{"formula": "amorphous HfO₂ film surface with an areal OH density of 6.7/nm²", "case": "inhibitor layer of methanesulfonic acid (bound by MeSO3H + OH* → CH3SO3* + H2O), 1.19 nm² of surface per supercell", "xc": "r2SCAN+rVV10", "remark": "this method missed its lab check on layers' densities and losses; one patch of a glass that a learned potential made", "saturation coverage θ_sat (filled until no sites remain or further molecules gain over 1.2 eV less than the first) [molecules per nm²]": 4.2}
{"formula": "clean Ru(0001)", "case": "inhibitor layer of (dimethylamino)dimethyl(3,3,3-trifluoropropyl)silane (bound by SiMe2(C2H4CF3)(NMe2) → SiC7H15NF3* + ½ H2), 1.57 nm² of surface per supercell", "xc": "RPBE//r2SCAN+rVV10", "remark": "r2SCAN+rVV10 missed its lab check on layers' densities and losses", "saturation coverage θ_sat (filled until no sites remain or further molecules gain over 1.3 eV less than the first) [molecules per nm²]": 1.9}
{"formula": "amorphous Si₃N₄ film surface with NH₂ and NH site densities of 4.3 and 4.3 nm⁻², respectively", "case": "inhibitor layer of methanethiol (bound by MeSH + NH2* → CH3S* + NH3), 1.16 nm² of surface per supercell", "xc": "r2SCAN+rVV10", "remark": "this method missed its lab check on layers' densities and losses; one patch of a glass that a learned potential made; the slab has a lower form; this layer may not form", "saturation coverage θ_sat (filled until no sites remain or further molecules gain over 0.5 eV less than the first) [molecules per nm²]": 3.4}
{"formula": "amorphous SiO₂ film surface with an areal OH density of 4.1/nm²", "case": "inhibitor layer of trimethoxy(propyl)silane (bound by Si(nPr)(OMe)3 + H* → SiC5H13O2* + CH4O), 1.45 nm² of surface per supercell", "xc": "optB88-vdW//r2SCAN+rVV10", "remark": "r2SCAN+rVV10 missed its lab check on layers' densities and losses; one patch of a glass that a learned potential made; the slab has a lower form; this layer may not form", "saturation coverage θ_sat (filled until no sites remain or further molecules gain over 0.6 eV less than the first) [molecules per nm²]": 2.8}
{"formula": "clean Mo(110)", "case": "inhibitor layer of (dimethylamino)trimethylsilane (bound by SiMe3(NMe2) → SiC5H14N* + ½ H2), 1.54 nm² of surface per supercell", "xc": "RPBE//r2SCAN+rVV10", "remark": "r2SCAN+rVV10 missed its lab check on layers' densities and losses", "saturation coverage θ_sat (filled until no sites remain or further molecules gain over 1.1 eV less than the first) [molecules per nm²]": 2.0}
{"formula": "clean Cu(111)", "case": "inhibitor layer of benzotriazole (bound by benzotriazole → C6H4N3* + ½ H2), 1.48 nm² of surface per supercell", "xc": "r2SCAN+rVV10", "remark": "this method missed its lab check on layers' densities and losses", "saturation coverage θ_sat (filled until no sites remain or further molecules gain over 0.7 eV less than the first) [molecules per nm²]": 4.7}
{"formula": "NiAl(110) (clean surface)", "case": "inhibitor layer of aniline (bound by aniline → C6H6N* + ½ H2), 0.92 nm² of surface per supercell", "xc": "r2SCAN+rVV10", "remark": "this method missed its lab check on layers' densities and losses", "saturation coverage θ_sat (filled until no sites remain or further molecules gain over 0.5 eV less than the first) [molecules per nm²]": 4.3}
{"formula": "amorphous Al2O3 with 7.2 OH per nm²", "case": "inhibitor layer of butylamine (bound by BuNH2 + OH* → C4H10N* + H2O), 1.11 nm² cell", "xc": "HSE06-D3(BJ)//r2SCAN+rVV10", "remark": "r2SCAN+rVV10 missed its lab check on layers' densities and losses; one patch of a glass that a learned potential made; some protons have moved; the full layer is unfavourable at 200 °C and 100 Pa; the slab has a lower form", "saturation coverage θ_sat (filled until no sites remain or further molecules gain over 0.5 eV less than the first) [molecules per nm²]": 3.6}
{"formula": "clean W(110)", "case": "inhibitor layer of butylamine (bound by BuNH2 → C4H10N* + ½ H2), 1.48 nm² of surface per supercell", "xc": "r2SCAN+rVV10", "remark": "this method missed its lab check on layers' densities and losses; this form may be reached only by further steps", "saturation coverage θ_sat (filled until no sites remain or further molecules gain over 1.1 eV less than the first) [molecules per nm²]": 6.1}
{"formula": "amorphous Ta₂O₅ film surface with an areal OH density of 4.7/nm²", "case": "inhibitor layer of trimethoxy(propyl)silane (bound by Si(nPr)(OMe)3 + H* → SiC5H13O2* + CH4O), 1.27 nm² of surface per supercell", "xc": "optB88-vdW//r2SCAN+rVV10", "remark": "r2SCAN+rVV10 missed its lab check on layers' densities and losses; one patch of a glass that a learned potential made; the slab has a lower form", "saturation coverage θ_sat (filled until no sites remain or further molecules gain over 0.5 eV less than the first) [molecules per nm²]": 1.6}
{"formula": "hydroxylated monoclinic ZrO2(-111), with 4.5 bridging OH per nm²", "case": "inhibitor layer of 3-hexyne (bound by hexyne + H* → C6H11*), 1.33 nm² cell", "xc": "r2SCAN+rVV10", "remark": "this method missed its lab check on layers' densities and losses; sensitive to the site; this layer may not form", "saturation coverage θ_sat (filled until no sites remain or further molecules gain over 0.5 eV less than the first) [molecules per nm²]": 3.0}
{"formula": "clean (001) surface of C54-type TiSi₂", "case": "inhibitor layer of ethanol (bound by EtOH → C2H5O* + H*), 1.57 nm² of surface per supercell", "xc": "RPBE//r2SCAN+rVV10", "remark": "r2SCAN+rVV10 missed its lab check on layers' densities and losses; the slab has a lower form", "saturation coverage θ_sat (filled until no sites remain or further molecules gain over 1.2 eV less than the first) [molecules per nm²]": 4.5}
{"formula": "clean Pt(111)", "case": "inhibitor layer of trimethoxy(propyl)silane (bound by Si(nPr)(OMe)3 → SiC6H15O3* + ½ H2), 1.67 nm² of surface per supercell", "xc": "RPBE//r2SCAN+rVV10", "remark": "r2SCAN+rVV10 missed its lab check on layers' densities and losses", "saturation coverage θ_sat (filled until no sites remain or further molecules gain over 0.5 eV less than the first) [molecules per nm²]": 1.2}
{"formula": "bare TiN(100)", "case": "inhibitor layer of thiophene (bound by thiophene → C4H3S* + ½ H2), 1.78 nm² cell", "xc": "r2SCAN+rVV10", "remark": "this method missed its lab check on layers' densities and losses; its electronic state is in doubt; this layer may not form", "saturation coverage θ_sat (filled until no sites remain or further molecules gain over 0.5 eV less than the first) [molecules per nm²]": 3.9}
{"formula": "amorphous WO₃ with 4.1 OH/nm² (model of the native oxide on W)", "case": "inhibitor layer of 3-hexyne (bound by hexyne + H* → C6H11*), 1.46 nm² of surface per supercell", "xc": "r2SCAN+rVV10", "remark": "this method missed its lab check on layers' densities and losses; one patch of a glass that a learned potential made", "saturation coverage θ_sat (filled until no sites remain or further molecules gain over 0.5 eV less than the first) [molecules per nm²]": 2.7}
{"formula": "amorphous MoO₃ with 4.1 × 10¹⁴ OH/cm² (model of Mo native oxide)", "case": "inhibitor layer of (dimethylamino)trimethylsilane (bound by SiMe3(NMe2) + H* → SiC3H9* + C2H7N), 1.46 nm² of surface per supercell", "xc": "optB88-vdW//r2SCAN+rVV10", "remark": "r2SCAN+rVV10 missed its lab check on layers' densities and losses; one patch of a glass that a learned potential made", "saturation coverage θ_sat (filled until no sites remain or further molecules gain over 0.6 eV less than the first) [molecules per nm²]": 2.7}
{"formula": "bare TiC(100)", "case": "inhibitor layer of butanethiol (bound by BuSH → C4H9S* + H*), 1.21 nm² cell", "xc": "r2SCAN+rVV10", "remark": "this method missed its lab check on layers' densities and losses", "saturation coverage θ_sat (filled until no sites remain or further molecules gain over 0.5 eV less than the first) [molecules per nm²]": 2.5}